First-principles data

| Crystal | Space group | Case | Functional | Mean atomic volume [A^3/atom] |
|---|---|---|---|---|
| CuAgCdSiS2Te2 | C2 | - | r2SCAN | 24.9 |
| In2Ga3N5 | I-4m2 | under an applied pressure of 2 GPa | r2SCAN | 12.8 |
| Mo3Ni | Pm-3n | - | HSE06 | 14.1 |
| LiBC4N4 | P-43m | - | HSE06 | 16.7 |